r2SCAN predicts that Na2PdF3Br in #38 has a CBM effective mass of 0.85 m₀.